a freestanding Hf0.5Zr0.5O2 membrane with (001) faces and 3 cation layers, derived from the polar oIII polymorph (Pca2_1) (polar axis c, Hf and Zr in alternate planes, 1×2 cell, with 1 × (O²⁻ added on the positive face and O²⁻ taken off on the negative face) per 53 Å² cell, faces named by its polarization as cut) was studied in r2SCAN+rVV10 (remark: not checked against measurements; the film left that phase as it relaxed, and what it became depends on the search), where its slab energy in excess of the bulk crystal divided by the total area of both surfaces equals 1.758 J/m², its energy measured from that of the bulk P21/c monoclinic structure equals 1006.7 meV per cation, its formation energy per surface charge pair, referenced to the bare film (negative values are favorable) equals -5.194 eV and its vacuum level of the positively polarized surface relative to the negatively polarized surface equals 0.44 eV.
a freestanding HfO2 membrane with (101) faces and 4 cation layers, derived from the polar oIII polymorph (Pca2_1) (bulk polarization along c, pristine surfaces) was studied in HSE06 on r2SCAN+rVV10 geometries (remark: not checked against measurements; includes the effect of the field from its faces' net charge), where its slab energy in excess of the bulk crystal divided by the total area of both surfaces equals 1.785 J/m² and its energy measured from that of the bulk P21/c monoclinic structure equals 1086.3 meV per cation.
Within one-shot HSE06 on r2SCAN+rVV10 orbitals and geometries, a free-standing (001) film of 6 cation layers cut from polar orthorhombic (Pca21) ZrO2 (polar axis c, with 2 × (OH⁻ added on the positive face and H⁺ added on the negative face) per 27 Å² cell, faces named by its polarization as cut) (remark: not checked against measurements; the film left that phase as it relaxed, and what it became depends on the search) is found to have a slab energy in excess of the bulk crystal and free H2O at 0 K, divided by the total area of both surfaces of 0.218 J/m² and a total energy referenced to the bulk monoclinic (P21/c) crystal and isolated H2O molecules at T = 0 K of 122.8 meV per cation.